r2SCAN+rVV10 run on Si dangling bond back-bonded to two Si and one O near the HfSiO4/Si(001) interface, 0.6 Å into the Si from interface 2, the lower (001) face of Si against HfSiO4, total charge 0, reaction: Si-H + HF → Si-F + H2 (remark: one path at one site in one model; an end point may not be fully relaxed; more than one step, with one saddle converged; HSE06 and r2SCAN have different tops; not checked against measurements) finished: energy of the transition state relative to the neutral passivated site alone and HF in the gas = 0.94 eV